Simulation summary

Fe4Co3Pd (I4/mmm, tetragonal), point defect Ru_Co (next to 4 Co and 8 Fe), 1/12 substitution by DFT (PBEsol) -> energy of substitution 0.76 eV